Crystal	Symmetry	Functional	Result
MnTl2SnPo4	I-42m	r2SCAN with spin–orbit coupling	orbital moment μL of Mn for spins parallel to the c axis 0.067 μB; mL(Mn) with spins along the a direction 0.066 μB
SrPdCuSb2 (strontium palladium copper antimonide)	P4/nmm	r2SCAN	reflectivity at 450 nm 32 %; reflectivity at 550 nm 35 %; reflectivity at 633 nm 56 %; reflectivity at 650 nm 57 %
MnSe5 (manganese selenide)	P2/m	r2SCAN+rVV10	maximum spin moment within an atomic sphere 3.12 μB
ScFe2SiC	Cmcm	r2SCAN	elastic constant C11 206 GPa; elastic constant C12 131 GPa; elastic constant C13 103 GPa; elastic constant C22 256 GPa; elastic constant C23 75.2 GPa; elastic constant C33 309 GPa